Simulation summary

crystal  symmetry  case  functional  remark  result
MnSrCs2Br6  P-3m1  -  r²SCAN+rVV10  -  conduction-band effective mass 1.65 mₑ
Cr8BC3  P422  -  SevenNet-l3i5 (machine-learned potential)  -  bulk modulus 297 GPa
4H(a)-tantalum diselenide  -  Ta-site Cd (site 3 of 3), site fraction 1/12  rev-vdW-DF2  doubtful: it includes the strain energy of another functional's geometry  ΔE_sub 3.12 eV
Nb5SiAs2  I4/mcm  -  r2SCAN  -  DOS within ~0.4 eV of EF 0.513 states/eV per atom
Hf2CoGe2  Cmmm  -  r²SCAN+rVV10  -  DOS within ~0.4 eV of EF 0.430 states/eV per atom
Ti5TaRu6  Immm  neutral Ru-on-Ti antisite (site 1 of 3), 24-atom cell  HSE06  -  DOS within ~0.4 eV of EF 0.344 states/eV per atom
Cu5Zr  P6/mmm  Zr-site Ta, site fraction 1/6  PET-MAD-S 1.6 (machine-learned potential)  -  ΔE_sub 1.68 eV
NiCo3O8  R-3m  -  r2SCAN  doubtful: it includes the strain energy of another functional's geometry  heat of formation -0.97 eV atom⁻¹
diphosphorus trisulfide  P21/c  -  HSE06+D3  -  calculated bandgap 3.31 eV
HfPdIn  P-62m  (10-10) surface, 13.1 Å film  HSE06  doubtful: it includes the strain energy of another functional's geometry  surface energy 1.80 J/m2
Rb2PdCl4F2  C2/m  Cs substituting for Rb, 1 in 8  PBEsol  -  calculated width of the largest electronic gap close to EF 1.302 eV; calculated highest occupied to lowest unoccupied eigenvalue gap 1.302 eV
Al2NiSr(0 0 1) slab  Cmcm  t_film = 10.7 Å  r²SCAN+rVV10  doubtful  DOS within ~0.2 eV of EF 0.581 states/eV per atom
YAg5Al7  C2  neutral Al-on-Ag antisite (next to 4 Ag and 6 Al), 26-atom cell  r2SCAN  -  average nearest-neighbor outward relaxation at the defect site 0.002 Å; maximum host-atom displacement 0.102 Å
cubic Laves phase lanthanum dialuminide  Fd-3m  Al-site Ge, site fraction 1/16  r2SCAN  -  DOS within ~0.4 eV of EF 0.540 states/eV per atom
BiCa2F(0 0 1) slab  P21/c  t_film = 10.3 Å  r²SCAN+SOC  doubtful: it includes the strain energy of another functional's geometry  surface energy 0.38 J/m2
CoIrTa4(1 0 1) slab  P4/mcc  t_film = 3.9 Å  r2SCAN  -  surface energy 2.86 J/m2
Pd2IrMg6  P-3m1  neutral Mg vacancy (next to 3 Ir, 7 Mg and 4 Pd), 36-atom simulation cell, with respect to the elemental phases  rev-vdW-DF2  doubtful: it includes the strain energy of another functional's geometry  ΔEf -0.13 eV
TiZrSr2O6  C2/m  neutral Sr vacancy, 30-atom simulation cell, with respect to the elemental phases  SevenNet-l3i5+D3(BJ) (machine-learned potential)  -  ΔEf 8.81 eV
V2TiSi6  C222  -  PBEsol  -  heat of formation -0.62 eV atom⁻¹
Cr23C6  Fm-3m  Cr-site vanadium (12-fold site), site fraction 1/23  LDA  -  DOS within ~0.4 eV of EF 0.872 states/eV per atom
KRuO4  I41/a  Cs substituting for K, 1 in 4  r2SCAN  -  ΔE_sub 0.14 eV
Y2IrPd3Ga4  P-4m2  Zn substituting for Ga (site 2 of 3), 1 in 12  HSE06  -  DOS within ~0.4 eV of EF 0.436 states/eV per atom
W3S7O2  Cmmm  -  PET-MAD-S 1.6 (machine-learned potential)  doubtful: the cell and its end members may not have kept one structure  mixing energy relative to WO3 and WS3 in the P6/mmm structure 198.6 meV/atom
Zr4Al  I4/m  -  MACE-MPA-0 (machine-learned potential)  -  bulk modulus 102 GPa